With LAK on r²SCAN geometries, we obtain for a Zn atom (bonded to 4 O; 3.36 Å from the defect) at an O vacancy holding one H (charge +1; as H on metal; the missing O was bonded to 1 In and 3 Zn; nearest metals Zn at 1.9 Å, In at 1.9 Å, Zn at 2.0 Å, Zn at 3.1 Å and Zn at 3.2 Å) in low-density a-InGaZnO$_4$ (ρ = 4.75 g/cm³) (remark: such values missed their lab check; a learned potential made the glass) a nuclear quadrupole coupling constant C_Q of ⁶⁷Zn of -22.4 MHz.